Computed values

Calculations on a freestanding sheet of TaGeTe4 (Cmc2_1) (2L) with rVV10 yield a work function φ of 4.6 eV. Calculations on Nb2ZrC2 (100) (Immm) (slab thickness = 6.4 Å) with HSE06 yield a work function φ of 3.3 eV. With PBEsol, we obtain for a (11-20) film of YNi2Ga (about 12 Å thick (on the ordered crystal's own axes)) a work function φ of 4.2 eV. Calculations on PdRuLa2 (110) (Fm-3m) (slab thickness = 10.1 Å) with PBEsol yield a work function φ of 2.9 eV. Calculations on V5Si (010) (Cmmm) (slab thickness = 18.3 Å) with r²SCAN+D3(BJ)-ATM yield a work function φ of 5.1 eV. Calculations on the (10-10) surface of V3Mo3Si2 (R32) (9.7 Å film) with r2SCAN yield a work function φ of 4.2 eV. Calculations on the (11-20) surface of PdNi3GeSi (P3m1) (4.0 Å film) with AM05 yield a work function φ of 4.6 eV. Calculations on Cu3Pd2Y2 (100) (C2/m) (slab thickness = 8.9 Å) with r2SCAN yield a work function φ of 3.3 eV. Calculations on the (010) surface of Co2Pt2Cu (Imm2) (7.2 Å film) with HISS yield a work function φ of 4.8 eV. With GAM, we obtain for SnInAg (110) (F-43m) (slab thickness = 9.3 Å) (remark: doubtful) a work function φ of 4.0 eV. Calculations on the (11-20) surface of ZrTi2Pt3Si3 (P3m1) (4.2 Å film) with r2SCAN yield a work function φ of 3.8 eV. With PBEsol, we obtain for AlW4Ta5 (110) (P4/mmm) (slab thickness = 9.2 Å) a work function φ of 4.9 eV.